Calculated properties

Crystal	System	Theory	Remark	Result
reaction of SiH3Cl with SiH4 to form Si2H6 and HCl in the gas phase	-	ωB97X-D3(BJ)	-	reacting Si-Cl bond length in reactant 1 2.05 Å; Si-Cl Mayer BO (reacting bond, reactant 1) 1.13; q_Hirshfeld(Si) in the first reactant 0.34 e; d(H–Si) of the reacting bond in the second reactant 1.48 Å; BO_Mayer(H–Si) of the reacting bond in reactant 2 0.96
the transition state of the gas-phase ligand exchange SiCl4 + SiH2I2 → SiCl3I + SiH2ClI	singlet path	ωB97X-D3(BJ)	-	forming Si–Cl bond length 2.37 Å; Si–Cl Mayer bond order (forming bond) 0.64
reactant complex (RC) of HfCl4(g) + cyclo[OSiH2OSiH2](g) → Hf(OSiH2OSiH2Cl)Cl3(g)	singlet; second reactant: a molecular model of a siloxane ring of two Si; surface modeled: silica	ωB97X-D3(BJ)	-	Si–Cl separation for the bond created by the reaction 3.19 Å; Mayer bond order (MBO) of the Si–Cl bond created during the reaction 0.09
gas-phase oxidative addition Ir(EtCp) + SiH2Cl2 → Ir(SiH2Cl)(EtCp)Cl	-	ωB97X-D3(BJ)	-	separation in the product of the silicon and chlorine atoms whose bond was cleaved 3.13 Å; Mayer bond index for the cleaved Si-Cl bond in the product 0.05; Ir-Si distance in the product (new bond) 2.34 Å; Mayer bond order between the newly bonded Ir and Si atoms in the product 0.97; Ir-Cl distance in the product (new bond) 2.26 Å; Mayer bond order between the newly bonded Ir and Cl atoms in the product 0.90
gas-phase oxidative addition Ru(tmm)(CO)2 + SiH2Cl2 → Ru(SiH2Cl)(tmm)Cl(CO)2	tmm: trimethylenemethane	ωB97X-D3(BJ)	-	separation in the product of the silicon and chlorine atoms whose bond was cleaved 4.58 Å; Mayer bond index for the cleaved Si-Cl bond in the product 0.00; Ru-Si distance in the product (new bond) 2.39 Å; Mayer bond order between the newly bonded Ru and Si atoms in the product 0.82; Ru-Cl distance in the product (new bond) 2.40 Å; Mayer bond order between the newly bonded Ru and Cl atoms in the product 0.92
gaseous SiClBr3	name: tribromochlorosilane	ωB97X-D3(BJ)	-	Si–Cl distance 2.022 Å; center–ligand internuclear distance R(Si–Br) 2.180 Å; bromine–silicon–bromine angle 110 degrees; θ(Br–Si–Cl) 109 degrees
gaseous SiCl2(OiPr)2	-	PBE0-D3(BJ)	-	R(Si-Cl), central atom-ligand 2.051 Å; R(Si-O), central atom-ligand 1.604 Å; intrinsic atomic orbital (IAO) charge of the central Si atom 1.50 e; Bader charge of the central Si atom 3.13 e
the transition state of the gas-phase silylation TiCpCl3 + Si2H6 → Ti(SiH3)CpCl2 + SiH3Cl	singlet path	ωB97X-D3(BJ)	-	forming Si–Cl bond length 2.38 Å; Si–Cl Mayer bond order (forming bond) 0.53
RhCl(CO)2 + Si2H6 → RhH(CO)2 + SiH3SiH2Cl TS (ligand exchange, gas phase)	singlet channel, step 2 out of 2	ωB97X-D3(BJ)	-	Si–Cl separation for the bond created by the reaction 2.25 Å; Mayer bond order (MBO) of the Si–Cl bond created during the reaction 0.74
gaseous SiCl2(C2H4)⁺	doublet, cation of: dichloro(ethylene)silicon	ωB97X-D3(BJ)	-	center–ligand internuclear distance R(Si–Cl) 1.966 Å; shortest central atom–ligand distance d(Si–C) 1.947 Å; maximum centre-to-ligand Si–C distance 1.955 Å; C2H4-Si-Cl angle 120 degrees; chlorine–silicon–chlorine angle 119 degrees
the transition state of the gas-phase silylation InCl3 + Si2H6 → In(SiH3)Cl2 + SiH3Cl	singlet path	ωB97X-D3(BJ)	-	forming Si–Cl bond length 2.45 Å; Si–Cl Mayer bond order (forming bond) 0.56
reactant complex of the gas-phase ligand exchange WO2Cl2 + SiH3N(CH3)2 → WO2(N(CH3)2)Cl + SiH3Cl	S = 0	ωB97X-D3(BJ)	-	Si–Cl separation for the bond created by the reaction 3.11 Å; Mayer bond order (MBO) of the Si–Cl bond created during the reaction 0.06
Si(OSiH3)(OH)2-Cl(aq)	unreacted, with the bond to be attacked shown as a dash	B3LYP-D4/C-PCM	-	distance between the central Si and the leaving Cl 2.074 Å
gaseous SiCl2(PH3)⁺	doublet, cation of: dichloro(phosphine)silicon	ωB97X-D3(BJ)	-	center–ligand internuclear distance R(Si–Cl) 2.005 Å; Si–P distance 2.313 Å; chlorine–silicon–chlorine angle 115 degrees; θ(Cl–Si–P) 103 degrees
the gas-phase oxidative addition CuCl + SiH2Cl2 → Cu(SiH2Cl)Cl2	-	ωB97X-D3(BJ)	a species has a lower, rearranged form; a species is a high-lying triplet, not what would really form	separation in the product of the silicon and chlorine atoms whose bond was cleaved 3.42 Å; Mayer bond index for the cleaved Si-Cl bond in the product 0.07; Cu-Si distance in the product (new bond) 2.57 Å; Mayer bond order between the newly bonded Cu and Si atoms in the product 0.46; Cu-Cl distance in the product (new bond) 2.09 Å; Mayer bond order between the newly bonded Cu and Cl atoms in the product 1.00
association complex formed by YCl3 and Si2H6 in the gas phase before they exchange ligands to yield YHCl2 and SiH3SiH2Cl	S = 0	ωB97X-D3(BJ)	-	Si–Cl separation for the bond created by the reaction 3.42 Å; Mayer bond order (MBO) of the Si–Cl bond created during the reaction 0.04
the third transition state in the aqueous cleavage of the Si-Cl bond of SiCl2(OH)-Cl by water (helped by HF)	3 further explicit waters, etchant at 1 mol/L, associative path; at this point: Si-Cl breaks and H transfer	B3LYP-D4/C-PCM	-	distance between the central Si and the leaving Cl 2.541 Å; magnitude of the unstable-mode frequency 91 cm^-1
reaction of SiHCl3 with SiH2Cl2 to form SiHCl2SiHCl2 and HCl in the gas phase	-	ωB97X-D3(BJ)	-	reacting Si-Cl bond length in reactant 1 2.03 Å; Si-Cl Mayer BO (reacting bond, reactant 1) 1.22; q_Hirshfeld(Si) in the first reactant 0.35 e; d(H–Si) of the reacting bond in the second reactant 1.47 Å; BO_Mayer(H–Si) of the reacting bond in reactant 2 0.94
bimolecular gas-phase abstraction step SiCl3 + GeCl4 → SiCl4 + GeCl3	-	ωB97X-D3(BJ)	-	length of the newly formed Si–Cl bond in the second product 2.02 Å; MBO of the newly formed Si–Cl bond in product 2 1.25; q_Hirshfeld(Si) in product 2 0.34 e
[MoCl5···Si(NH2)4]‡ transition state on the gas-phase pathway to Mo(NH2)Cl4 + SiCl(NH2)3	doublet path; second reactant: a molecular model of an amino group; surface modeled: silicon nitride	ωB97X-D3(BJ)	-	forming Si–Cl bond length 2.21 Å; Si–Cl Mayer bond order (forming bond) 0.72
gaseous SiCl2(py)⁻	doublet, anion of: dichloro(pyridine)silicon	ωB97X-D3(BJ)	-	center–ligand internuclear distance R(Si–Cl) 2.196 Å; Si–N distance 1.829 Å; chlorine–silicon–chlorine angle 96 degrees; θ(Cl–Si–N) 97 degrees
gaseous SiClBrI⁺	singlet, cation of: bromochloroiodosilyl radical	ωB97X-D3(BJ)	-	Si–Cl distance 1.958 Å; Si–Br distance 2.105 Å; Si–I distance 2.298 Å; θ(Br–Si–Cl) 118 degrees; θ(Br–Si–I) 122 degrees; θ(Cl–Si–I) 120 degrees
association complex formed by SiH2Cl2 and AlI3 in the gas phase before they exchange ligands to yield SiH2ClI and AlClI2	S = 0	ωB97X-D3(BJ)	-	Si-Cl bond length (bond that breaks during the reaction) 2.11 Å; Mayer bond order for the silicon–chlorine bond that undergoes cleavage in the reaction 0.93; Al-I bond length (bond that breaks during the reaction) 2.47 Å; Mayer bond order for the aluminum–iodine bond that undergoes cleavage in the reaction 1.13; Si–I separation for the bond created by the reaction 3.59 Å; Mayer bond order (MBO) of the Si–I bond created during the reaction 0.09